## Y2SiSe (I41/amd)
PBEsol results
volume: 23.6 Å³/atom

## ordered Al0.5Ga0.5Se (Cm), fixed AlGaTe2 cell
HSE06+D3(BJ) results
calculated smallest direct gap: 1.815 eV

## C54 RuAl2, (001) in-plane biaxial strain of -2%
r²SCAN results
longest distance from Ru to its first shell of neighbours: 2.661 Å
strain normal to the (001) plane: 0.988 %

## La2NiSn (R3m)
HSE06 results
remark: without LO-TO splitting
highest zone-center phonon frequency: 183 cm-1

## ordered Sn0.5Ge0.5 (R-3m), (0001) in-plane biaxial strain of +2%
HSE06 results
calculated band gap: 0.00 eV

## Cs2SrSnTe4 (I-42m), fixed Rb2SrSnTe4 cell
PBEsol results
lowest optical phonon at the zone centre (negative if imaginary): 37.38 cm⁻¹

## Mg2NiCu (Fm-3m)
MS2 results
density of states within about 0.2 eV of the Fermi level: 0.428 states/eV per atom
mean Fermi velocity: 7.712 10⁵ m/s

## ordered InAs0.75P0.25 (Cm)
r²SCAN results
mean distance from P to its 4 nearest neighbours: 2.584 Å
mean distance from As to its 4 nearest neighbours: 2.636 Å

## SnPbGe2Te6 (P312)
HSE06 results
calculated band gap: 0.00 eV

## HfZrSe2Te2 (C2/m), -0.8% biaxial strain in the (100) plane
HSE06+D3(BJ) results
volume: 25.9 Å³/atom

## MgY2O4 (Cmcm)
vdW-DF-cx results
calculated smallest direct gap: 3.265 eV

## InGaS3 (P21/m)
rVV10 results
density: 3.893 g/cm³
mean distance to the nearest neighbour: 2.372 Å
lattice constant a: 6.366 Å
lattice constant b: 3.782 Å
lattice constant c: 10.19 Å
β of the conventional cell: 102.6 °